First-principles data

Compound & Symmetry & Case & Theory & Remark & HSE06 donor charge transition level below the conduction band minimum [eV] & Deepest defect transition level measured from the nearer of the VBM and CBM (HSE06) [eV] \\
\hline
Bi4GeS7 & P-3m1 & indium on the germanium site & a hydrogen-like model (on r²SCAN+rVV10's band mass) & a hydrogen-like estimate & 0.00 & 0.00 \\